Computed values

Q: What does r2SCAN+rVV10 give for a free-standing (100) film of 6 cation layers cut from polar orthorhombic (Pca21) HfO2 (polar axis c, 1×2 cell, bare, doped with 2 Y for Hf and 1 O vacancy per 51 Å² cell, dopants in the middle layers) (remark: not checked against measurements; the doped film is only metastable)?
A: The solution energy E_sol with respect to C-type Y₂O₃ and monoclinic HfO₂ is 0.747 eV per Y and the magnitude of the change in the vacuum-level step ΔE_vac due to doping is 0.43 eV.